Simulation summary

r2SCAN+U run on cubic Ra₂CdNpO₆ (Fm3̄m) finished: distance to the convex hull = 0.0 meV per atom, mass density = 9.06 g/cc
r²SCAN run on monoclinic ZrAgZn₁₁ (C2/m) finished: modulus of rigidity (G) = 60.6 GPa, elastic modulus (E) = 153 GPa, Poisson's coefficient ν = 0.26, mass density = 7.85 g/cc, bulk modulus of elasticity = 107 GPa, universal elastic anisotropy index = 0.25
r²SCAN run on cubic Rh₂P (Fm3̄m) finished: 11 component of the elastic stiffness tensor in Voigt notation = 511 GPa, 12 component of the elastic stiffness tensor in Voigt notation = 115 GPa, 44 component of the elastic stiffness tensor in Voigt notation = 52.8 GPa
r²SCAN run on hexagonal SrNi₂Si (P6₃/mmc) finished: Ni 3d orbital occupancy per atom = 9.0, band center ε_3d − EF of occupied Ni states = -1.97 eV, Si 3p orbital occupancy per atom = 3.5, band center ε_3p − EF of occupied Si states = -3.46 eV